Simulation summary

[r²SCAN with HSE06 band edges] alpha-Ga4GeO8 (space group C2/m), N on O's site, site 4i at 0.11 0 0.7: number of unpaired spins in charge state +1 = 0.00, number of unpaired spins in charge state 0 = 1, number of unpaired spins in charge state -1 = 0.00